Calculated properties

crystal, space group, method, result
Co2 La5 Zn1, "I4/mcm, tetragonal", r2SCAN meta-GGA, log-log slope of magnetic moment versus volume 2.30; bulk modulus of elasticity 35.9 GPa
Ca2 Zn7, "R-3m, rhombohedral", r2SCAN meta-GGA, first-neighbor distance r(Zn–Zn) 2.59 angstrom; closest Ca–Zn contact distance 3.12 angstrom
Ga3 Mn1 Ni2, "P4/mmm, tetragonal", r2SCAN meta-GGA, closest Ni–Ga contact distance 2.48 angstrom; closest Mn–Ga contact distance 2.67 angstrom
Cu1 Pd2, "I4/mmm, tetragonal", r2SCAN meta-GGA, imaginary part of the interband dielectric function at 3 eV 9.6; imaginary part of the interband dielectric function at 5 eV 6.1
LaScMoO6, P312, r2SCAN meta-GGA, "in-plane (ab) hole effective mass 3.2 mₑ; c-axis hole mass mh,c 2.0 mₑ"
F6 Mg1 Na1 Rb2, "Fm-3m, cubic", r2SCAN meta-GGA, closest Mg–F contact distance 1.97 angstrom; closest Na–F contact distance 2.26 angstrom; closest Rb–F contact distance 2.99 angstrom
Mg1 O4 Ru1, "P2/c, monoclinic", r²SCAN shifted to the HSE06 gap, calculated energy difference ΔE (absorption onset minus band gap) 0.13 eV; photon energy at which the direct absorption coefficient reaches 10 μm⁻¹ 1.76 eV; 589 nm absorption coefficient due to k-conserving transitions 20 per μm; photovoltaic efficiency limit of a 0.5 μm film from direct optical transitions 28.8 %
Ga3 Mg2 Pd4, "C2/m, monoclinic", r2SCAN meta-GGA, ⟨V_Bader⟩(Mg) 5.5 Å^3; ⟨V_Bader⟩(Pd) 20.9 Å^3; ⟨V_Bader⟩(Ga) 15.2 Å^3
C6H8Ag2N4O6S, P-1, r²SCAN+rVV10, K0 30 GPa
Ag1 Al3 Si2 Y3, "P-62m, hexagonal", r2SCAN meta-GGA, K0 90 GPa
Al1 Am1 O5 Ra2, "P2₁, monoclinic", HSE06 hybrid DFT, calculated energy gap 2.60 eV
Ti4Rh3Ir, P4/mmm, r2SCAN meta-GGA, λ_dip (reflectance) 500 nm; R_min at the reflectivity dip 50 %